We ran r²SCAN on SnSi11 (P3m1) (-2.25% isotropic strain within the (0001) plane) and found that its near-Fermi-level density of states (DOS, window half-width ≈ 0.4 eV) is 0.071 states/eV per atom, its strain energy per atom is 15.30 meV atom⁻¹ and its average of the two in-plane principal stresses (tension taken as positive) is -5.310 GPa.